## clean, unfunctionalized surface of amorphous HfO2, reaction [C6H5N]H* + HfCl4 → [C6H5N]HfCl3* + HCl at a full inhibitor layer of aniline (bound by aniline → C6H6N* + H*; 1.7 per nm²), less one molecule per cell,, 1.19 nm² cell
rev-vdW-DF2//r2SCAN+rVV10 results
remark: not checked against measurements; from a constrained structure, not a true saddle; one patch of a glass that a learned potential made; the reference layer relaxed to a lower form; the true top may be higher
apparent activation energy relative to the separated reactants: -0.81 eV
surface reaction barrier starting from the adsorbed state: 1.76 eV

## SiO2(101) (α-cristobalite, 4.9 Si-H/nm²), reaction Si-H* + RuO4 → Si-(RuO4·H)*, 1.63 nm² cell
r2SCAN+rVV10 results
remark: this method missed its lab check on barriers
apparent activation energy relative to the separated reactants: 0.12 eV

## bare TiN(100), reaction ZrCp(NMe2)3 → Zr(C5H5)(NMe2)2* + NMe2* (ZrCp(NMe2)3 = (cyclopentadienyl)tris(dimethylamido)zirconium), 1.16 nm² cell, gas at 10 Pa
transition-state theory on optB88-vdW//r2SCAN+rVV10 results
remark: r2SCAN+rVV10 missed its lab check on sticking probabilities; a higher saddle may lie on the way; a structure isn't fully relaxed; crowded by its periodic images
activation energy of the reaction from the adsorbed state, from the local Arrhenius slope at 250 °C: 0.80 eV
log10 of the first-order rate constant for reaction of the adsorbed species, in s⁻¹, at 250 °C: 4.7
log10(k_−1/s⁻¹) for the reverse step at 250 °C: -1.2
base-10 logarithm of the per-site forward rate in s⁻¹ at 250 °C, assuming no reverse reaction: 4.0